We ran ωB97M-V//PBE0-D3(BJ) on the gas-phase reaction Si(NMe2)3(iPr-amd) → Si(NMe2)3 + iPr-amd (iPr-amd: N,N'-diisopropylacetamidinato) (remark: not checked against measurements) and found that its bond dissociation enthalpy at 298 K is 415.6 kJ/mol, its Gibbs energy of reaction at 298 K and 1 bar is 342 kJ/mol, its Gibbs energy of reaction at 500 K and 1 bar is 292 kJ/mol and its Gibbs energy of reaction at 700 K and 1 bar is 242 kJ/mol.